Simulation summary

With phonons alone in PBEsol, at 300 K, we obtain for Ti<sub>3</sub>MoC<sub>4</sub> [R-3m] an electron mean free path λ (300 K) of 13.0 nm.
With r²SCAN, we obtain for In6Sn5 [I4/mmm] a G-modulus of 6 GPa and a modulus of elasticity in tension of 17 GPa.
With r2SCAN+rVV10, we obtain for Li<sub>15</sub>Mg<sub>9</sub>Pd<sub>11</sub>AgSn<sub>12</sub> [P3m1] an E<sub>form</sub> of -0.58 eV per atom.
With HSE06, we obtain for Ba<sub>2</sub>GeAs<sub>2</sub>P<sub>2</sub> [I2<sub>1</sub>2<sub>1</sub>2<sub>1</sub>] a calculated direct band gap of 1.45 eV.
Calculations on the (101) surface of YGeO<sub>2</sub>(AsO<sub>4</sub>) [P2<sub>1</sub>/m] with r²SCAN yield a specific surface energy of 0.83 J m⁻².
With r2SCAN+D4, an upper bound, we obtain for Nb3SI7 [C2/m] a stabilisation energy of the polar phase relative to the non-polar reference of 0.0 meV/atom and an energy barrier for polarization reversal of 0.0 meV/atom.
Calculations on TlCuCd<sub>2</sub>Sb<sub>2</sub>Se<sub>6</sub> [I-42m] with r²SCAN yield a G-modulus of 12 GPa and a modulus of elasticity in tension of 31 GPa.
Calculations on HgGa<sub>4</sub>P<sub>4</sub>Se [R3m] with Boltzmann equation in r2SCAN yield a Tr(κ<sub>L</sub>)/3 at 300 K from DFT (r2SCAN) and the Boltzmann transport equation of 4.38 W/m-K, a κ<sub>lat</sub> along the lowest-conductivity axis (T = 300 K, BTE, r²SCAN) of 1.32 W/m-K, a highest-to-lowest directional ratio of lattice thermal conductivity κ<sub>l</sub> at 300 K obtained by solving the BTE with r2SCAN force constants of 4.49, a mean relative spectral width of the phonon modes at 300 K from Boltzmann transport theory at the r²SCAN level of 2.53 % and a wave-like tunneling fraction of the lattice thermal conductivity at 300 K from the Boltzmann transport equation with r2SCAN of 2.69 %.
Calculations on PbAl<sub>2</sub>Te<sub>4</sub> [Pccn] with r²SCAN yield a net magnetic moment μ of 0.00 Bohr magnetons per atom.
Calculations on CuPdO<sub>2</sub> [Pmmm] (temperature: 300) with HSE06 yield a relative contribution of four-phonon processes to the scattering of heat-carrying modes at 300 K, from the Boltzmann transport equation with HSE06 of 7.2 %, a phonon mean free path at 50% cumulative lattice thermal conductivity at 300 K (BTE, HSE06) of 120.5 nm and a κ<sub>L</sub> enhancement of the isotopically pure crystal over natural abundance at 300 K in HSE06 of 8.2 %.
With DD-RSH-CAM with spin-orbit coupling, we obtain for NaCuInAlTe4 [I-4] a calculated smallest vertical gap relative to the band gap E<sub>g</sub>, both from DD-RSH-CAM of 0.00 eV.
With Boltzmann equation in r2SCAN, we obtain for ZrGeO<sub>4</sub> [I4<sub>1</sub>/amd] (temperature: 300) a Tr(κ<sub>L</sub>)/3 at 300 K from DFT (r2SCAN) and the Boltzmann transport equation of 13.83 W/m-K, a minimum over directions of the r2SCAN lattice thermal conductivity (LTC) at 300 K of 12.9 W/m-K, a highest-to-lowest directional ratio of lattice thermal conductivity κ<sub>l</sub> at 300 K obtained by solving the BTE with r2SCAN force constants of 1.20, a mean relative spectral width of the phonon modes at 300 K from Boltzmann transport theory at the r²SCAN level of 1.38 % and a wave-like tunneling fraction of the lattice thermal conductivity at 300 K from the Boltzmann transport equation with r2SCAN of 3.68 %.